Computed values

According to HISS, substitutional N on an O site with added F near the amorphous SiO2/amorphous InGaZnO4 interface (within non-crystalline InGaZnO4, 6.5 Å from interface no. 1) (remark: one site in one model; one charge is only metastable; the glass itself may hold the carrier; includes a wider rearrangement of the stack; an unsure charge correction; the same calculation in HSE06 missed its lab check) has a thermodynamic transition level ε(+5/+4) relative to the valence band maximum of amorphous InGaZnO4 of -0.85 eV.
At the TASK level, a Ga vacancy with added 2 H near the interface of amorphous Al2O3 on amorphous InGaZnO4 (within non-crystalline InGaZnO4, 2.2 Å from interface no. 1) (remark: one site in one model; one charge is only metastable; the glass itself may hold the carrier; includes a wider rearrangement of the stack; the same calculation in HSE06 missed its lab check) shows a thermodynamic transition level ε(+2/+1) relative to the valence band maximum of amorphous InGaZnO4 of -0.56 eV.
At the DFT-r2SCAN level, Ga on Hf's site near the interface of amorphous HfO2 on amorphous InGaZnO4 (5.9 Å into the amorphous HfO2 from interface 2, at a site bonded to 7 O) (remark: one site in one model; a metastable level in HSE06; the glass itself may hold the carrier; involves a charge at which the stack's own anions bond to each other; the same calculation in HSE06 missed its lab check) shows a thermodynamic transition level ε(+1/0) relative to the valence band maximum of amorphous InGaZnO4 of 0.91 eV.